{"formula": "trigonal Zr₁₀Si₇ (zirconium silicide)", "sg": "P3̄1m, trigonal", "case": "Si-site Ga (Ga_{Si}) (6-fold site), 1 out of 21", "xc": "r²SCAN", "energy of substitution [eV]": 0.93}